Computed values

1. Al1 Mn1 Si1 (I4mm, no. 107), (110) slab, 10.6 Å film: optPBE-vdW surface formation energy 1.8 J/m²
2. Cd2 Cs1 K1 P2 (P$\bar{3}$m1, no. 164), (11$\bar{2}$0) slab, 4.4 Å film: PET-MAD-S 1.6 (machine-learned potential) surface formation energy 0.4 J/m²
3. RhAu3Cu4 (C2/m), (100) surface, 6.0 Å film: N12 (remark: doubtful: it includes the strain energy of another functional's geometry) surface formation energy 1.5 J/m²
4. MgNi6Ge6 (P6/mmm), (10-11) surface, 3.8 Å film: r²SCAN surface formation energy 1.1 J/m²
5. CsSnFBr2 (P21/m), (010) surface, 13.1 Å film: HSE surface formation energy 0.1 J/m²
6. Ga1 Ru4 Y5 (P4/mmm, no. 123), (101) slab, 13.3 Å film: HSE (remark: doubtful: it includes the strain energy of another functional's geometry) surface formation energy 1.8 J/m²
7. Ag2 Al1 La8 (C2/m, no. 12), (110) slab, 14.8 Å film: HSE (remark: doubtful: it includes the strain energy of another functional's geometry) surface formation energy 0.9 J/m²
8. Mo1 Nb3 W4 (P4mm, no. 99), (110) slab, 6.7 Å film: GGA-PBEsol surface formation energy 3.2 J/m²
9. O6 Sr1 V2 (C2/c, no. 15), (001) slab, 11.2 Å film: PET-OMat-S (machine-learned potential) surface formation energy 0.4 J/m²
10. B1 C1 Li1 (P6$_3$/mmc, no. 194), (11$\bar{2}$0) slab, 6.9 Å film: vdW-DF-cx (remark: doubtful: it includes the strain energy of another functional's geometry) surface formation energy 3.1 J/m²
11. AgAuPdSn (P3m1), (11-20) surface, 6.2 Å film: HSE (remark: doubtful: it includes the strain energy of another functional's geometry) surface formation energy 0.7 J/m²
12. Co5 Mn1 (P4/mmm, no. 123), (110) slab, 3.4 Å film: HSE (remark: doubtful: it includes the strain energy of another functional's geometry) surface formation energy 1.4 J/m²
13. Au2 Cu3 In1 Sn6 (P$\bar{3}$m1, no. 164), (10$\bar{1}$0) slab, 11.2 Å film: PET-OMat-S (machine-learned potential) surface formation energy 0.5 J/m²
14. Cd3 Mg2 Se2 Te3 (I$\bar{4}$m2, no. 119), (100) slab, 6.7 Å film: r²SCAN surface formation energy 0.4 J/m²
15. C1 Sc1 Sn1 Zr1 (P$\bar{6}$m2, no. 187), (11$\bar{2}$0) slab, 5.0 Å film: GGA-PBEsol surface formation energy 2.0 J/m²
16. TaW2Mo2 (R-3m), (0001) surface, 4.6 Å film: r²SCAN surface formation energy 3.1 J/m²